Simulation summary

r²SCAN run on Nb3W (Pmma), (102) surface finished: work function φ = 3.50 eV
r²SCAN run on Al2MgN11Zr7 (Cm, monoclinic) finished: volume = 12.1 A^3/atom